Simulation summary

Ti3O5F (P-1) by r2SCAN+U shifted to the HSE06 gap -> theoretical optical absorption onset relative to Eg 0.20 eV, direct absorption edge (α = 10 μm⁻¹) 2.07 eV, linear absorption coefficient (direct transitions, 589 nm) 13 per μm, maximum theoretical PV efficiency for a 0.5-micrometer-thick absorber (direct absorption only) 24.5 %
BaAg₂GeTe₃S (P1, No. 1) by r2SCAN+rVV10 shifted to the HSE06 gap -> theoretical optical absorption onset relative to Eg 0.04 eV, direct absorption edge (α = 10 μm⁻¹) 2.14 eV, linear absorption coefficient (direct transitions, 589 nm) 8.6 per μm, maximum theoretical PV efficiency for a 0.5-micrometer-thick absorber (direct absorption only) 15.2 %